Computed values

We ran r2SCAN+rVV10 and r2SCAN on CH$_3$NH$_3$AsO$_2$·H$_2$O in P2$_1$, No. 4 and found that its maximum effective transverse piezoelectric coefficient e$_{31}$,f is 0.12 C/m² and its highest piezoelectric harvester figure of merit is 0.26 GPa.

We ran r2SCAN+rVV10 and r2SCAN on Tl2ZnI4 in P21 and found that its maximum effective transverse piezoelectric coefficient e$_{31}$,f is 0.13 C/m² and its highest piezoelectric harvester figure of merit is 0.16 GPa.

We ran r2SCAN+U and HSE06 on MnFe$_2$F$_8$ in I$\bar{4}$2m, No. 121 and found that its maximum effective transverse piezoelectric coefficient e$_{31}$,f is 3.56 C/m² and its highest piezoelectric harvester figure of merit is 51.0 GPa.

When Ba(ClO$_3$)$_2$ in Fdd2, No. 43 is calculated with r²SCAN, the maximum effective transverse piezoelectric coefficient e$_{31}$,f is 0.26 C/m² and the highest piezoelectric harvester figure of merit is 1.1 GPa.